DFT results

Task: estimate the HSE06-D3(BJ)//r2SCAN+rVV10 result for a neutral Ge atom on Si's site in H-terminated Si(001)-(2×1) under +3.0% biaxial strain (surface supercell of 2.51 nm²) (remark: r2SCAN+rVV10 missed its lab check).
Answer: segregation energy from the ninth atomic layer to the sixth atomic layer (negative if favourable) 0.00 eV